Computed values

amorphous Ga-Zn oxide (Ga:Zn = 5:1), Ga atom (bonded to 5 O; to 6 O without the defect; 3.89 Å from the defect) at an O vacancy (charge +2; the missing O was bonded to 3 Ga; nearest metals Ga at 1.7 Å, Ga at 2.4 Å, Ga at 2.7 Å, Ga at 2.9 Å and Ga at 3.2 Å) / HSE06 on r²SCAN geometries (remark: such values missed their lab check; a learned potential made the glass) / ⁷¹Ga C_Q: -20.5 MHz